Computed values

When CaAuZn2Si (No. 107) is calculated with DFT (r2SCAN), the average Bader charge of Ca is 1.44 e, the average Bader charge of Au is -1.28 e, the average Bader charge of Zn is 0.18 e and the average Bader charge of Si is -0.53 e.

When Pd5SbAs (No. 123) is calculated with DFT (r2SCAN), the bandwidth of hyperbolic dispersion is 0.00 eV and the interband ε2 averaged over 800–2500 nm is 26.

We ran r²SCAN+U+rVV10 on CsZn2CrBr8 (No. 148) and found that its Cr local moment is 2.92 μ_B.

We ran DFT (r2SCAN) on AgZn8Ga5 (No. 82) and found that its V/N is 16.9 Å^3/atom.

When Cr2SbS2 (P21/m) is calculated with DFT (r2SCAN), the average QTAIM atomic volume of Cr is 10.7 Å^3, the average QTAIM atomic volume of Sb is 28.3 Å^3 and the average QTAIM atomic volume of S is 24.8 Å^3.

We ran hybrid DFT (HSE06) on La3CoGaS7 (P63) and found that its calculated band gap Eg is 2.74 eV.

We ran DFT (r2SCAN) on Mg3MnN4 (No. 31) and found that its K0 is 134 GPa.

When Cs2Li2CeO4 (No. 12) is calculated with DFT (r2SCAN), the E_f is -2.36 eV/atom.

We ran DFT (r2SCAN) on Sn-119 Mossbauer data on Ti12Zn3Sn (No. 47) and found that its Sn IS vs. CaSnO3 or SnO2 is 1.55 mm/s, its quadrupole splitting ΔEQ of Sn is -0.14 mm/s, its Vzz(Sn) is 1.64 ×10²¹ V/m² and its asymmetry parameter of the electric field gradient at Sn is 0.27.

We ran DFT (r2SCAN) on Mg6Rh5Pd (Cmmm) and found that its reflectance (λ = 450 nm) is 53 %, its reflectance (λ = 550 nm) is 58 %, its reflectance (λ = 633 nm) is 58 % and its reflectance (λ = 650 nm) is 58 %.

We ran DFT (r2SCAN) on Y2PdPt (No. 123) and found that its CIE 1976 lightness is 74, its CIELAB a* (+ red, − green) is 0.00, its b* coordinate in CIELAB colour space is 13 and its C*ab is 13.

When γ-Y2Si2O7 (No. 14) is calculated with DFT (r2SCAN), the dE_g/dP is 29.3 meV/GPa, the calculated band gap volume deformation potential is -4.15 eV, the calculated V(∂Eg^dir/∂V) is -4.20 eV and the bulk modulus B is 142 GPa. In the lab, it shows a bulk modulus of 112 GPa (γ, ceramic).